Simulation summary

When P on the Se site (site 3 of 3) in WMoSSe3 (space group P3m1, #156) (under -2% of biaxial strain in the (0001) plane, 1 in 12) is calculated with PET-OMat-S+D3(BJ) (machine-learned potential), the substitution energy is 0.76 eV.

When Pb on the Ga site (site 3 of 3) in ordered In0.25Ga0.75Se (space group P3m1, #156) (1 in 12) is calculated with PBE+D3 (remark: doubtful: it includes the strain energy of another functional's geometry), the substitution energy is 1.50 eV.

We ran DFT (PBE) on Ag substituting for Zn in cubic perovskite KZnF3 (space group Pm-3m) (1 in 8) and found that its substitution energy is 4.01 eV.

When C on the N site (site 3 of 4) in GeSi2N4 (space group R3m, #160) (1 in 16) is calculated with MACE-MPA-0 (machine-learned potential), the substitution energy is 2.57 eV.

We ran DFT (PBE) on I on the Br site in YBi2O4Br (space group P4/mmm, #123) (1 in 4) (remark: doubtful: it includes the strain energy of another functional's geometry) and found that its substitution energy is 0.56 eV.

When H on the O site in osmium oxide OsO3 (space group Pm-3m, #221) (1 in 24) is calculated with SevenNet-0 (machine-learned potential), the substitution energy is 1.03 eV.

When C on the Ge site (site 4 of 5) in ordered Si0.125Ge0.875 (space group Amm2, #38) (1 in 28) is calculated with DFT-LDA (remark: doubtful: it includes the strain energy of another functional's geometry), the substitution energy is 2.29 eV.

When P on the S site in Ga4TeSe2S (space group P3m1, #156) (1 in 4) is calculated with PET-OMat-S+D3(BJ) (machine-learned potential), the substitution energy is 1.30 eV.

We ran PET-MAD-S 1.6+D3(BJ) (machine-learned potential) on P on the Te site in TeSe5 (space group C2, #5) (under +1.5% of biaxial strain in the (010) plane (on the ordered crystal's own axes), 1 in 6) and found that its substitution energy is 0.49 eV.

When Pt on the Pd site in palladium nickel silicide PdNiSi2 (space group P21/m, #11) (1 in 8) is calculated with DFT (PBE), the substitution energy is -0.37 eV.

When Sn on the Si site in CaF2-type CoSi2 (1 in 16) is calculated with SevenNet-0 (machine-learned potential), the substitution energy is 1.27 eV.

We ran AM05 on Bi substituting for S in wurtzite CdS (space group P63mc) (1 in 18) (remark: doubtful: it includes the strain energy of another functional's geometry) and found that its substitution energy is 2.93 eV.